First-principles data

1. CuInS2 [Pna21], (010) surface, 15.5 Å film: hybrid DFT (HSE06) electron affinity χ 4.20 eV [experimental value: CuInS2 (chalcopyrite, I-42d): electron affinity 4.04 eV]
2. CsLiHgF$_6$ [P312]: DFT-PBEsol atomic volume 18.6 Å^3/atom
3. (001) Sc$_3$SeS$_2$ surface [Immm], 11.1 Å film: DFT (r2SCAN) ⟨d$_{NN}$⟩ 2.597 Å, film thickness t from the outermost nuclear positions 9.490 Å, shortest interatomic distance 2.566 Å
4. CoPd$_2$Ge$_8$ [P$\bar{1}$]: DFT-PBEsol formation energy -0.11 eV atom⁻¹
5. (100) VHfTaC$_3$ surface [I4mm], 6.3 Å film: hybrid DFT (HSE06) calculated energy band gap 0.00 eV
6. SiSe$_2$ [P2$_1$/c], substitutional W on the Si site (WSi) (site 2 of 2), 1 in 8: MACE-MPA-0+D3(BJ) (machine-learned potential) substitution energy E$_{sub}$ 1.38 eV
7. Ag2Cu5 [I4/mmm], (100) surface, 6.9 Å film: DFT (r2SCAN) γ$_{surf}$ 1.48 J/m2
8. AlTiTaO6 [P42nm], neutral Ta-on-Al antisite, 36-atom cell: hybrid DFT (HSE06) calculated maximum gap around the Fermi energy 2.155 eV, calculated energy gap between occupied and unoccupied states 1.416 eV, net μ$_{spin}$ per cell 2 μB, maximum local spin moment 0.761 μB